{"formula": "Sr₃WO₆", "sg": "#148", "case": "N substituting for O (N_O), site 18f at 0.03 0.17 0.9", "xc": "r²SCAN with HSE06 band edges", "remark": "further charges may be stable", "photoluminescence linewidth at 300 K for recombination of a conduction-band electron with the defect in charge state 0 [eV]": 0.71}
{"formula": "orthorhombic CdP₂", "case": "Si substituting for P (Si_P), site 4a at 0.12 0.44 0.35", "xc": "r²SCAN with HSE06 band edges", "photoluminescence linewidth at 300 K for recombination of a conduction-band electron with the defect in charge state 0 [eV]": 0.22}